formula  symmetry  case  theory  result
triclinic CuWO4  P-1, triclinic  -  r2SCAN  maximum first-shell bond length around copper 2.000 Å
Cu4BeZnGe2Se6Te2  Pm  +1.6% biaxial strain in the (001) plane  r2SCAN  maximum first-shell bond length around copper 2.551 Å; strain perpendicular to the (001) plane -0.987 %
SrCu2O3  Pmmn, orthorhombic  -1% uniaxial strain along [001]  PBEsol  maximum first-shell bond length around copper 1.963 Å; mean ε_trans 0.084 %
Cu2TiSe2Te  Imm2, orthorhombic  +3% biaxial strain in the (001) plane  HSE06  maximum first-shell bond length around copper 2.661 Å; strain perpendicular to the (001) plane -3.837 %
Ca2Au2Cu3  C2/m, monoclinic  -2.4% uniaxial strain along [001]  r2SCAN  maximum first-shell bond length around copper 3.238 Å; mean ε_trans 0.818 %
CoCu6Al7  P2/m, monoclinic  +1.5% biaxial strain in the (001) plane  r2SCAN  maximum first-shell bond length around copper 3.018 Å; strain perpendicular to the (001) plane -1.924 %
AgCuCoSn  Pmmm  -  r2SCAN  maximum first-shell bond length around copper 2.906 Å
La2NiCuSi4  Amm2, orthorhombic  -2.4% biaxial strain in the (001) plane  r2SCAN  maximum first-shell bond length around copper 2.451 Å; strain perpendicular to the (001) plane 2.099 %